{"compound": "TiO2", "space_group": "Pnma", "system": "+2.25% shear strain between [100] and [010]", "method": "PBEsol", "mean distance to the nearest neighbour [Å]": 1.823, "shortest distance from Ti to its first shell of neighbours [Å]": 1.770, "longest distance from Ti to its first shell of neighbours [Å]": 1.980}
{"compound": "MgGeSn₂N₄", "space_group": "C2, #5", "system": "[001], [010] shear strain component = +3%", "method": "PBE", "mean distance to the nearest neighbour [Å]": 2.043, "shortest distance from Ge to its first shell of neighbours [Å]": 1.904, "longest distance from Ge to its first shell of neighbours [Å]": 2.216}
{"compound": "CrMn5GaGe", "space_group": "Amm2", "system": "+3.6% shear strain between [001] and [010]", "method": "PBEsol", "remark": "doubtful", "mean distance to the nearest neighbour [Å]": 2.427, "shortest distance from Mn to its first shell of neighbours [Å]": 2.374, "longest distance from Mn to its first shell of neighbours [Å]": 2.700}
{"compound": "zincblende magnesium selenide", "space_group": "F-43m, #216", "system": "lattice fixed to that of AgSe", "method": "PBEsol", "mean distance to the nearest neighbour [Å]": 2.529, "mean distance from the Mg site to its 4 nearest neighbours [Å]": 2.529}
{"compound": "ordered Sn₀.₅GeSi₁.₅N₄", "space_group": "Pm, #6", "system": "+2% [001] uniaxial strain, lateral dimensions fixed", "method": "PBE", "mean distance to the nearest neighbour [Å]": 1.797, "shortest distance from Ge to its first shell of neighbours [Å]": 1.834, "longest distance from Ge to its first shell of neighbours [Å]": 1.894}
{"compound": "magnesium oxide", "system": "free-standing 2D crystal", "method": "r2SCAN", "mean distance to the nearest neighbour [Å]": 1.985, "height between the outermost atoms [Å]": 0.000, "lattice constant a [Å]": 2.808, "mean distance from the Mg site to its 4 nearest neighbours [Å]": 1.985}
{"compound": "SnZrS₄", "space_group": "C2/m, #12", "system": "lattice fixed to that of TiSnS₄", "method": "PBE+D3(BJ)", "mean distance to the nearest neighbour [Å]": 2.528, "mean distance from the Zr site to its 6 nearest neighbours [Å]": 2.544}
{"compound": "SnAgNa₂", "space_group": "P6₃/mmc, #194", "system": "lattice fixed to that of Na₂MgSn", "method": "PBE", "mean distance to the nearest neighbour [Å]": 3.135, "mean distance from the Ag site to its 3 nearest neighbours [Å]": 2.928}